DFT results

Task: estimate the DFT-r2SCAN result for TaH2 in Fm-3m.
Answer: r2SCAN superconducting gap anisotropy on the Fermi surface 31 %, superconducting coherence length in the clean limit 60 nm, defect-free London length λL with the r2SCAN functional 42 nm, λ⟨ω²⟩ (r2SCAN) 1489 meV² and logarithmic average phonon frequency ω_log in r2SCAN 14.2 meV